DFT results

Compound & System & Method & Remark & Average length of the stretching bonds [Å] \\
\hline
low-cristobalite SiO2(101) (single-silanol coverage: 4.9 nm⁻²) & band of the C-C stretch of CH3 bonded to C (mixed with the C-C stretch of CH2 bonded to C and Si; one mode per cell) at the reacting site after the step O-H* + Si(nPr)(OMe)3 → O-Si(nPr)(OMe)2* + MeOH, 1.6 nm² per periodic cell & rev-vdW-DF2 & the product may have lower forms & 1.527 \\